Computed values

Sm(SeO3)F [P21/m] was studied in DFT (r2SCAN), where its cell volume per atom equals 17.9 A^3/atom.
Within DFT (r2SCAN), Cu2NiO3 [P-1] is found to have a cell volume per atom of 9.6 A^3/atom.
Within r2SCAN+U+rVV10, SrCrCl4 [I4/mcm] is found to have a cell volume per atom of 25.4 A^3/atom.
Within hybrid DFT (HSE06), LuHfNbO6 [Cc] is found to have a theoretical band gap Eg of 4.94 eV.
Within PBEsol+DMFT at 600 K with a fixed double counting, antiperovskite Mn3IrN (double counting: fixed, kelvin: 600) is found to have a magnetic-ion PDOS normalized to the total DOS at the poorer DMFT gap edge (0 when the gap is absent or determined by a wide band) of 0.0 %.
Within DFT (r2SCAN), Gd2OsIn8 [P4/mmm] is found to have a density of 9.04 g/cm3, a decomposition energy (negative if stable) of 26 meV/atom, a cohesive energy of 3.59 eV/atom and a DOS at EF of 0.36 per eV per atom.
Within DFT (r2SCAN), ZnMn2O4 [I41/amd] is found to have a magnetic moment per atom of 0.00 μB/atom.
Within r2SCAN+U, Fr2MnTeO6 [P-6m2] is found to have a cell volume per atom of 19.5 A^3/atom.